Computed values

Formula & System & Method & Remark & Energy relative to N on the surface [eV] \\
\hline
interstitial N in the subsurface region of the Si-terminated h-MoSi2(10-11) surface & nitrogen overlayer of 9.8 atoms/nm² (7 per cell), most loosely bound atom at its most stable interstitial site within a depth of 2.15 Å, others left adsorbed & RPBE on rescaled rev-vdW-DF2 geometries & the same calculation in rev-vdW-DF2 missed its lab check on pure metals; the layer reconstructs the surface, and other reconstructions may be lower; a whole plane shifted sideways, so it may depend on the slab's size & -0.02 \\
N absorbed interstitially just under the (100) surface of Rh & weakest-bound N at 5.2 atoms/nm² (3/cell), most stable site at 2.15–4.3 Å depth, others still adsorbed & BEEF-vdW on rescaled rev-vdW-DF2 geometries & the same calculation in rev-vdW-DF2 missed its lab check on pure metals & 1.93 \\
interstitial N in the subsurface of Al/Ni-terminated NiAl(110) & nitrogen overlayer of 10.0 atoms/nm² (7 per cell), most loosely bound atom at its most stable interstitial site within a depth of 2.15 Å, others left adsorbed & r2SCAN+rVV10 on rescaled rev-vdW-DF2 geometries & the same calculation in rev-vdW-DF2 missed its lab check on pure metals; the layer reconstructs the surface, and other reconstructions may be lower; reference state: metastable, as a structure with a displaced host atom lies over 1 eV lower & 0.78 \\